Computed values

monoclinic ZrO$_2$ [P2$_1$/c], Co-for-Zr substitution, charge +2, spin 5/2, about C1 symmetry, nucleus: O with 1 Co at 1.99 Å and 3 Zr at 2.22 to 2.67 Å, 1.99 Å from the atom with the most spin by r2SCAN on HSE06 geometries (remark: a lower, rearranged state exists; the ground state is unsure) -> quadrupolar coupling constant χ of oxygen-17 -3.70 MHz, N↑ − N↓ in the atom's Voronoi cell 0.126 electrons
rutile TiO$_2$, Tc-for-Ti substitution, charge -2, spin 3/2, about Cs symmetry, nucleus: O with 3 Ti at 1.87 to 2.03 Å, 4.58 Å from the atom with the most spin by r2SCAN on HSE06 geometries (remark: this charge is never the stable one; the sign means little, as η is near 1) -> quadrupolar coupling constant χ of oxygen-17 1.09 MHz
rutile GeO$_2$, Hg-for-Ge substitution, charge -1, spin 1/2, about D2h symmetry, nucleus: O with 2 Ge at 1.83 to 1.85 Å and 1 Hg at 2.09 Å, 2.09 Å from the atom with the most spin, mean of 4 alike by r2SCAN on HSE06 geometries -> quadrupolar coupling constant χ of oxygen-17 8.45 MHz, N↑ − N↓ in the atom's Voronoi cell 0.159 electrons
ferroelectric orthorhombic HfO$_2$, Mg-for-Hf substitution adjacent to a N-for-O substitution, charge +2, spin 1/2, on the O site with 3 Hf at a mean 2.10 Å, about C1 symmetry, nucleus: O with 1 N at 1.36 Å, 2 Hf at 2.24 to 2.39 Å and 1 Mg at 2.36 Å, 1.36 Å from the atom with the most spin by r2SCAN on HSE06 geometries (remark: the electron may be partly the host's own) -> quadrupolar coupling constant χ of oxygen-17 -12.7 MHz, N↑ − N↓ in the atom's Voronoi cell 0.134 electrons
wurtzite ZnO [P6$_3$mc], Pd-for-Zn substitution, charge -1, spin 1/2, about Cs symmetry, nucleus: O with 3 Zn at 1.93 Å and 1 Pd at 2.31 Å, 2.31 Å from the atom with the most spin by r2SCAN on HSE06 geometries -> quadrupolar coupling constant χ of oxygen-17 1.27 MHz, N↑ − N↓ in the atom's Voronoi cell 0.085 electrons
InGaZnO4 [P2/m], N on O's site next to W on In's site, Ga and Zn ordered in rows, charge +1, spin 1/2, on the In site with 6 O at a mean 2.19 Å and the O site with 1 Ga and 3 In at a mean 2.15 Å, about Cs symmetry, nucleus: O with 1 W at 2.02 Å, 1 Zn at 2.04 Å and 2 In at 2.22 to 2.23 Å, 2.02 Å from the atom with the most spin, mean of 2 alike by PBEsol on HSE06 geometries (remark: sensitive to the k-mesh; the sign means little, as η is near 1) -> quadrupolar coupling constant χ of oxygen-17 -0.88 MHz
alpha-quartz SiO2 [P3221], F on O's site next to Hf on Si's site, charge 0, spin 1/2, about C1 symmetry, nucleus: O with 1 Si at 1.60 Å and 1 Hf at 1.92 Å, 3.55 Å from the atom with the most spin by r2SCAN on HSE06 geometries (remark: this charge is never the stable one) -> quadrupolar coupling constant χ of oxygen-17 -2.90 MHz, N↑ − N↓ in the atom's Voronoi cell 0.026 electrons
zircon (ZrSiO$_4$), F-for-O substitution adjacent to a H interstitial, charge +1, spin 1/2, about C1 symmetry, nucleus: O with 1 Si at 1.61 Å and 2 Zr at 2.21 to 2.23 Å, 2.21 Å from the atom with the most spin by HSE06 hybrid DFT (remark: this charge is never the stable one; the sign means little, as η is near 1) -> quadrupolar coupling constant χ of oxygen-17 -2.66 MHz, nuclear quadrupole coupling asymmetry η 1
tetragonal SrTiO$_3$, Os-for-Ti substitution, charge +3, spin 1/2, about C1 symmetry, nucleus: O with 1 Os at 1.87 Å, 1 Ti at 2.16 Å and 2 Sr at 2.81 to 2.82 Å, 1.87 Å from the atom with the most spin, mean of 2 alike by DD-PBE0 on HSE06 geometries (remark: some of the distortion may be the host's own; the sign means little, as η is near 1) -> quadrupolar coupling constant χ of oxygen-17 3.35 MHz
h-BN, O-for-N substitution adjacent to an O-for-N substitution, at the measured lattice, charge -1, spin 1/2, about C1 symmetry, nucleus: O with 2 B at 1.40 to 1.41 Å, part of the defect, 1.41 Å from the atom with the most spin by r2SCAN on HSE06 geometries -> quadrupolar coupling constant χ of oxygen-17 6.08 MHz, N↑ − N↓ in the atom's Voronoi cell 0.079 electrons
cubic Y$_2$O$_3$ [Ia$\bar{3}$], H interstitial adjacent to the O self-interstitial, charge 0, spin 1/2, about C1 symmetry, nucleus: O with 1 O at 2.23 Å and 4 Y at 2.25 to 2.47 Å, part of the defect and with the most spin by r2SCAN on HSE06 geometries (remark: this charge is never the stable one) -> quadrupolar coupling constant χ of oxygen-17 -10.5 MHz, N↑ − N↓ in the atom's Voronoi cell 0.571 electrons
zircon-type HfSiO$_4$, vanadium-for-Hf substitution, charge -1, spin 1, about Cs symmetry, nucleus: O with 1 Si at 1.62 Å, 1 V at 2.10 Å and 1 Hf at 2.22 Å, 2.1 Å from the atom with the most spin, mean of 2 alike by HSE06 hybrid DFT (remark: the sign means little, as η is near 1) -> quadrupolar coupling constant χ of oxygen-17 3.41 MHz, nuclear quadrupole coupling asymmetry η 0.95
rocksalt MgO, Nb-for-Mg substitution, charge +2, spin 1/2, about D4h symmetry, nucleus: O with 1 Nb at 2.00 Å and 5 Mg at 2.18 to 2.27 Å, 2.0 Å from the atom with the most spin, mean of 2 alike by r2SCAN on HSE06 geometries -> quadrupolar coupling constant χ of oxygen-17 0.53 MHz, N↑ − N↓ in the atom's Voronoi cell -0.005 electrons
ordered Hf$_{0.5}$Zr$_{0.5}$O$_2$ [Pc], Sr-for-Hf substitution adjacent to an O monovacancy, polar orthorhombic phase, Hf and Zr in alternate (001) planes, charge -1, spin 1/2, on the O site with 2 Hf and 1 Zr at a mean 2.11 Å, about C1 symmetry, nucleus: O with 2 Hf at 2.09 to 2.33 Å and 2 Zr at 2.16 to 2.24 Å, 2.24 Å from the atom with the most spin by PBEsol on HSE06 geometries (remark: the sign means little, as η is near 1) -> quadrupolar coupling constant χ of oxygen-17 -0.98 MHz
beta-Ga2O3 [C2/m], Al on Ga's site next to Li on Ga's site, charge -1, spin 1/2, on the Ga site with 4 O at a mean 1.84 Å and the Ga site with 6 O at a mean 2.00 Å, about C1 symmetry, nucleus: O with 2 Ga at 1.78 to 1.84 Å and 1 Li at 1.83 Å, 2.94 Å from the atom with the most spin by r2SCAN on HSE06 geometries -> quadrupolar coupling constant χ of oxygen-17 -5.48 MHz, N↑ − N↓ in the atom's Voronoi cell 0.048 electrons
corundum (Al$_2$O$_3$), C-for-Al substitution adjacent to a F-for-O substitution, charge +1, spin 1/2, about C1 symmetry, nucleus: O with 1 C at 1.40 Å and 3 Al at 1.98 to 2.19 Å, 1.4 Å from the atom with the most spin by r2SCAN on HSE06 geometries -> quadrupolar coupling constant χ of oxygen-17 -8.99 MHz, N↑ − N↓ in the atom's Voronoi cell 0.062 electrons
bixbyite In2O3 [Ia-3], Al on In's site next to N on O's site, charge +2, spin 1/2, on the In site with 6 O at a mean 2.19 Å, about C1 symmetry, nucleus: O with 1 N at 1.37 Å and 2 In at 2.28 to 2.36 Å, 1.37 Å from the atom with the most spin by r2SCAN on HSE06 geometries -> quadrupolar coupling constant χ of oxygen-17 -11.2 MHz, N↑ − N↓ in the atom's Voronoi cell 0.206 electrons
rutile SnO$_2$, Cd-for-Sn substitution, charge -1, spin 1/2, about C2h symmetry, nucleus: O with 2 Sn at 2.04 Å and 1 Cd at 2.15 Å, with the most spin, mean of 2 alike by r2SCAN on HSE06 geometries -> quadrupolar coupling constant χ of oxygen-17 7.94 MHz, N↑ − N↓ in the atom's Voronoi cell 0.241 electrons